Task: estimate the r2SCAN result for TaWB2 (I-4m2, tetragonal).
Answer: net magnetic moment μ 0.0 μB/atom

Task: estimate the optB88-vdW result for Bi2GeTe4 (R-3m).
Answer: net magnetic moment μ 0.0 μB/atom

Q: What does r2SCAN give for ReIrB4 (Pmma, orthorhombic)?
A: The net magnetic moment μ is 0.0 μB/atom.

Q: What does r2SCAN give for Cd2TiNbO6 (R-3, rhombohedral)?
A: The net magnetic moment μ is 0.0 μB/atom.

Q: What does r2SCAN give for MnCd2In4Pb2 (P-1, triclinic)?
A: The net magnetic moment μ is 0.0 μB/atom.

Q: What does r2SCAN give for Ba8Al16O31 (C2)?
A: The net magnetic moment μ is 0.0 μB/atom.

Task: estimate the r2SCAN result for TlGaTe2 (thallium gallium telluride) (I4/mcm, tetragonal).
Answer: net magnetic moment μ 0.0 μB/atom

Q: What does r2SCAN give for NaLaSn (F-43m, cubic)?
A: The net magnetic moment μ is 0.0 μB/atom.